DFT results

[GGA-PBEsol] ordered Ge0.125Si0.875 in R3, neutral silicon-on-germanium antisite, 32-atom host supercell, Ge-rich regime: ΔEf = -0.18 eV
[AM05] CuAu-ordered GaP0.5As0.5 in P-4m2, neutral missing phosphorus atom, supercell size: 32 atoms, reference: pure elements (remark: doubtful: it includes the strain energy of another functional's geometry): ΔEf = 3.49 eV
[SevenNet-0+D3(BJ) (machine-learned potential)] rock-salt cesium fluoride in Fm-3m, neutral missing cesium atom, 32-atom host supercell, F-rich regime: ΔEf = -1.49 eV
[r2SCAN meta-GGA] intermetallic Nb3Ga2 in P4/mbm, neutral missing niobium atom (4-fold site), 30-atom host supercell, Ga-rich regime: ΔEf = 2.98 eV